hexagonal Zr3AgAl3Si2 (space group P-62m); HSE12s+SOC; average DOS within approximately ±0.2 eV of the Fermi level: 0.463 states/eV per atom
IO2F (space group Cc), +3% biaxial strain in the (010) plane; HSE06+D3(BJ) (remark: doubtful: it relaxed to a cell whose proportions differ from the given one's by over 8%); calculated electronic band gap: 4.36 eV
orthorhombic La2Al2O2Se3S (space group Pmc2_1); DFT (r2SCAN) (remark: without LO-TO splitting); highest phonon wavenumber at q = 0 (without LO–TO splitting): 809 cm^-1
gamma-TiCu (space group P4/nmm), +1.5% shear strain between [100] and [001]; DFT (r2SCAN); average DOS within approximately ±0.2 eV of the Fermi level: 0.579 states/eV per atom; Fermi-surface average of vF: 3.899 10⁵ m/s; ΔE vs. the undeformed cell: 0.892 meV atom⁻¹; shear stress: 1.343 GPa
zinc-blende BeTe, +1.5% biaxial (111) strain at constant perpendicular cell length; DFT (r2SCAN); ΔE vs. the undeformed cell: 4.702 meV atom⁻¹; half-trace of the in-plane stress tensor (compression negative): 2.159 GPa
Cs2PtCl2Br2 (space group Pmm2), -2% biaxial strain in the (001) plane; vdW-DF3-opt2; ΔE vs. the undeformed cell: 2.852 meV atom⁻¹; half-trace of the in-plane stress tensor (compression negative): -0.568 GPa
monoclinic Cs2Ga2Bi2O (space group C2/m); DFT (PBEsol); E_f: -0.69 eV/atom
MgPbCdSnTe4 (space group P2/m); BLYP (remark: doubtful: it includes the strain energy of another functional's geometry); E_f: -0.41 eV/atom
monoclinic Tl2ThSnS4 (space group P2/m); hybrid DFT (HSE06); mean distance between the thallium site and the 6 closest atoms: 3.277 angstrom
monoclinic Pt5Ga (space group C2/m); DFT (PBEsol); E_f: -0.26 eV/atom
trigonal Zr3Nb2MoN6 (space group P3m1); MACE-MPA-0 (machine-learned potential); bulk modulus B: 271 GPa
monoclinic GaSBr (space group C2/m); DD-PBE0; calculated electronic band gap: 4.29 eV
triclinic Lu3AuO6 (space group P-1); DFT (r2SCAN); wavenumber of the lowest-lying optical phonon at the Brillouin zone centre (negative if imaginary): 87.11 cm^-1
tetragonal MgSO4 (space group I-4), uniaxial strain ε = -1% along [001]; HSE06+BSE; lowest direct exciton binding energy: 2.020 eV; n_BSE(589 nm): 1.495 [measured: unstrained MgSO4 (orthorhombic): refractive index = 1.56 (at 589 nm, 298 K)]
tetragonal CaMnCoP2 (space group I-4m2); hybrid DFT (HSE06) (remark: without LO-TO splitting); highest phonon wavenumber at q = 0 (without LO–TO splitting): 435 cm^-1
CsRbAu2O4 (space group Amm2); DFT (PBEsol); εs: 6.7
tetragonal Sr2LaAgF8 (space group I4/mmm); DFT (PBEsol); Hill-averaged shear modulus GH: 26.42 GPa; polycrystalline Young's modulus (Hill): 70.67 GPa; elastic stiffness coefficient c11: 108.4 GPa; elastic stiffness coefficient c12: 52.28 GPa; elastic stiffness coefficient c13: 51.95 GPa
monoclinic AgZn2AlSe3S (space group Cm); evGW0@PBEsol; calculated electronic band gap: 2.50 eV
orthorhombic Ba2Au3Ga (space group Pmm2); r2SCAN+SOC; average DOS within approximately ±0.2 eV of the Fermi level: 0.541 states/eV per atom
tetragonal Y2LaCu (space group P4mm); DFT (PBEsol); average DOS within approximately ±0.2 eV of the Fermi level: 1.458 states/eV per atom; Fermi-surface average of vF: 2.693 10⁵ m/s; Hill-averaged shear modulus GH: 21.56 GPa; polycrystalline Young's modulus (Hill): 56.01 GPa; elastic stiffness coefficient c11: 77.58 GPa; elastic stiffness coefficient c12: 29.13 GPa
Cd4SnSiO8 (space group P2/m); hybrid DFT (HSE06); highest Γ-point phonon frequency of the simulation cell: 810.4 cm^-1
trigonal In2Al2PAs3 (space group P3m1), +2.4% biaxial strain parallel to (10-10); DFT (PBEsol) (remark: without LO-TO splitting); highest phonon wavenumber at q = 0 (without LO–TO splitting): 398 cm^-1
orthorhombic LaCoC2 (space group Amm2); PBEsol+DMFT; maximum long-time d-shell magnetic moment in the paramagnetic phase: 0.137 Bohr magnetons; maximum instantaneous local moment of a d shell: 1.444 Bohr magnetons; m*/m_band: 1.264
LaGaSe2 (space group P21), at 1 GPa; DFT (r2SCAN) (remark: without LO-TO splitting); highest phonon wavenumber at q = 0 (without LO–TO splitting): 226 cm^-1